First-principles data

compound & space group & method & result \\
\hline
W2MnFe3 & R-3m & r2SCAN meta-GGA & EFG Vzz (W) 2.91 ×10²¹ V/m²; (Vxx − Vyy)/Vzz at the W site 0.00; EFG Vzz (Mn) -0.17 ×10²¹ V/m²; (Vxx − Vyy)/Vzz at the Mn site 0.00; magnitude of CQ(Mn) 1.38 MHz; highest-frequency Mn NQR line 0.415 MHz \\
MgAl2SiN4 & I-42m & r2SCAN meta-GGA & EFG Vzz (Mg) 1.38 ×10²¹ V/m²; (Vxx − Vyy)/Vzz at the Mg site 0.00; magnitude of CQ(Mg) 6.64 MHz; highest-frequency Mg NQR line 1.99 MHz; EFG Vzz (Al) 0.73 ×10²¹ V/m²; (Vxx − Vyy)/Vzz at the Al site 0.00 \\
intermetallic BaAg4In6 & #187 & r2SCAN meta-GGA & EFG Vzz (Ba) -2.87 ×10²¹ V/m²; (Vxx − Vyy)/Vzz at the Ba site 0.00; magnitude of CQ(Ba) 16.4 MHz; highest-frequency Ba NQR line 8.19 MHz \\
Sr5Cu2 & C2/c & r2SCAN meta-GGA & EFG Vzz (Cu) -2.16 ×10²¹ V/m²; (Vxx − Vyy)/Vzz at the Cu site 0.78; magnitude of CQ(Cu) 11.5 MHz; highest-frequency Cu NQR line 6.29 MHz \\
intermetallic Mg2AuZn & #63 & r2SCAN meta-GGA & EFG Vzz (Mg) -1.26 ×10²¹ V/m²; (Vxx − Vyy)/Vzz at the Mg site 0.61; magnitude of CQ(Mg) 6.08 MHz; highest-frequency Mg NQR line 1.72 MHz; EFG Vzz (Zn) 6.35 ×10²¹ V/m²; (Vxx − Vyy)/Vzz at the Zn site 0.72 \\
η-Ti3N2 & - & r2SCAN meta-GGA & EFG Vzz (N) 0.01 ×10²¹ V/m² \\
BaZr(PO4)2 & P-3 & r2SCAN meta-GGA & EFG Vzz (Ba) 2.97 ×10²¹ V/m²; (Vxx − Vyy)/Vzz at the Ba site 0.00; magnitude of CQ(Ba) 17.0 MHz; highest-frequency Ba NQR line 8.48 MHz; EFG Vzz (Zr) -5.07 ×10²¹ V/m²; (Vxx − Vyy)/Vzz at the Zr site 0.00 \\
vanadium tin arsenide (V6SnAs) & #200 & r2SCAN meta-GGA & EFG Vzz (V) 1.28 ×10²¹ V/m²; (Vxx − Vyy)/Vzz at the V site 0.09; magnitude of CQ(V) 1.60 MHz; highest-frequency V NQR line 0.343 MHz; EFG Vzz (Sn) 0.00 ×10²¹ V/m²; EFG Vzz (As) 0.00 ×10²¹ V/m² \\
intermetallic IrIn8Bi2 & #2 & r2SCAN meta-GGA & EFG Vzz (Bi) 15.3 ×10²¹ V/m²; (Vxx − Vyy)/Vzz at the Bi site 0.32; magnitude of CQ(Bi) 156 MHz; highest-frequency Bi NQR line 25.8 MHz \\
AgAsO3 & R-3 & r2SCAN meta-GGA & EFG Vzz (Ag) -3.48 ×10²¹ V/m²; (Vxx − Vyy)/Vzz at the Ag site 0.00; EFG Vzz (As) 1.37 ×10²¹ V/m²; (Vxx − Vyy)/Vzz at the As site 0.00; magnitude of CQ(As) 10.3 MHz; highest-frequency As NQR line 5.15 MHz \\
Cs4MnSb2Br12 & #166 & r2SCAN+U+rVV10 & EFG Vzz (Mn) -0.189 ×10²¹ V/m²; (Vxx − Vyy)/Vzz at the Mn site 0.03; magnitude of CQ(Mn) 1.51 MHz; highest-frequency Mn NQR line 0.452 MHz; EFG Vzz (Sb) -5.71 ×10²¹ V/m²; (Vxx − Vyy)/Vzz at the Sb site 0.02 \\
Sr2Ir4GaGe3 & P-4m2 & r2SCAN meta-GGA & EFG Vzz (Sr) 1.51 ×10²¹ V/m²; (Vxx − Vyy)/Vzz at the Sr site 0.05; magnitude of CQ(Sr) 11.1 MHz; highest-frequency Sr NQR line 1.86 MHz; EFG Vzz (Ga) -1.92 ×10²¹ V/m²; (Vxx − Vyy)/Vzz at the Ga site 0.00 \\
sodium titanium tin fluoride (Na2TiSnF8) & #65 & r2SCAN meta-GGA & EFG Vzz (Na) -0.54 ×10²¹ V/m²; (Vxx − Vyy)/Vzz at the Na site 0.32; magnitude of CQ(Na) 1.37 MHz; highest-frequency Na NQR line 0.696 MHz; EFG Vzz (Ti) 1.86 ×10²¹ V/m²; (Vxx − Vyy)/Vzz at the Ti site 0.75 \\
intermetallic Ti6Ir5Cu & #71 & r2SCAN meta-GGA & EFG Vzz (Cu) 4.28 ×10²¹ V/m²; (Vxx − Vyy)/Vzz at the Cu site 0.06; magnitude of CQ(Cu) 22.8 MHz; highest-frequency Cu NQR line 11.4 MHz \\
Na4PbS4 & P-421c & r2SCAN meta-GGA & EFG Vzz (Na) -0.82 ×10²¹ V/m²; (Vxx − Vyy)/Vzz at the Na site 0.72; magnitude of CQ(Na) 2.07 MHz; highest-frequency Na NQR line 1.12 MHz; EFG Vzz (Pb) 7.35 ×10²¹ V/m²; (Vxx − Vyy)/Vzz at the Pb site 0.00 \\
lithium uranium bromide (LiUBr5) & #15 & r2SCAN+U & EFG Vzz (Li) -0.019 ×10²¹ V/m²; (Vxx − Vyy)/Vzz at the Li site 0.39; magnitude of CQ(Li) 0.019 MHz; highest-frequency Li NQR line 0.010 MHz \\
intermetallic Pd2CuAl & #139 & r2SCAN meta-GGA & EFG Vzz (Pd) 4.95 ×10²¹ V/m²; (Vxx − Vyy)/Vzz at the Pd site 0.00; magnitude of CQ(Pd) 79.0 MHz; highest-frequency Pd NQR line 23.7 MHz; EFG Vzz (Cu) -1.84 ×10²¹ V/m²; (Vxx − Vyy)/Vzz at the Cu site 0.00 \\
Ca2ZnIn3 & Cm & r2SCAN meta-GGA & EFG Vzz (Zn) 2.77 ×10²¹ V/m²; (Vxx − Vyy)/Vzz at the Zn site 0.07; magnitude of CQ(Zn) 8.18 MHz; highest-frequency Zn NQR line 2.45 MHz \\
RbKEu2Bi2 & P4mm & r2SCAN+rVV10 & EFG Vzz (Rb) 0.136 ×10²¹ V/m²; (Vxx − Vyy)/Vzz at the Rb site 0.00; magnitude of CQ(Rb) 0.440 MHz; highest-frequency Rb NQR line 0.220 MHz; EFG Vzz (K) -0.30 ×10²¹ V/m²; (Vxx − Vyy)/Vzz at the K site 0.00 \\
intermetallic SrLaGa2 & #11 & r2SCAN meta-GGA & EFG Vzz (Sr) -1.97 ×10²¹ V/m²; (Vxx − Vyy)/Vzz at the Sr site 0.91; magnitude of CQ(Sr) 14.5 MHz; highest-frequency Sr NQR line 2.25 MHz; EFG Vzz (La) 6.58 ×10²¹ V/m²; (Vxx − Vyy)/Vzz at the La site 0.01 \\
Zr2Pd3Si4 & Cmce & r2SCAN meta-GGA & EFG Vzz (Zr) -7.07 ×10²¹ V/m²; (Vxx − Vyy)/Vzz at the Zr site 0.57; magnitude of CQ(Zr) 30.1 MHz; highest-frequency Zr NQR line 8.54 MHz \\
cesium lead tin iodide (Cs2PbSnI6) & #123 & r2SCAN+rVV10 & EFG Vzz (Cs) -0.013 ×10²¹ V/m²; (Vxx − Vyy)/Vzz at the Cs site 0.00; magnitude of CQ(Cs) 0.0011 MHz; highest-frequency Cs NQR line 0.0002 MHz; EFG Vzz (Pb) 0.063 ×10²¹ V/m²; (Vxx − Vyy)/Vzz at the Pb site 0.00 \\
intermetallic Ti2NbCu2Zn2 & #12 & r2SCAN meta-GGA & EFG Vzz (Zn) -3.93 ×10²¹ V/m²; (Vxx − Vyy)/Vzz at the Zn site 0.36; magnitude of CQ(Zn) 11.6 MHz; highest-frequency Zn NQR line 3.39 MHz \\
TlPu(CO3)2 & #15 & r2SCAN+U & EFG Vzz (Tl) -3.57 ×10²¹ V/m²; (Vxx − Vyy)/Vzz at the Tl site 0.76; EFG Vzz (C) 2.82 ×10²¹ V/m²; (Vxx − Vyy)/Vzz at the C site 0.19 \\